1. polar Pca2₁ orthorhombic Hf0.5Zr0.5O2, epitaxial constraint: polar phase (011), biaxial strain 0%, orientation of lowest energy for this phase, 1 SQS, Hf16Zr16O64: r2SCAN+rVV10 mean Bader charge of Hf 2.73 e, mean Bader charge of Zr 2.69 e, mean Bader charge of O -1.36 e
2. monoclinic (P21/c) HfO2 with C on 1.56% of the anion sites and compensating vacancies on 1.56% of the O sites, stress-free, Hf32CO62 cell: r2SCAN+rVV10 mean Bader charge of Hf 2.70 e, mean Bader charge of O -1.36 e, mean Bader charge of C -2.00 e